According to SCAN, Be2Zn2TeSe3 (space group C2) (remark: doubtful: it includes the strain energy of another functional's geometry) has an alloy formation enthalpy from the I-42d parent compounds BeZnTe2 and BeZnSe2 of 19.74 meV per atom.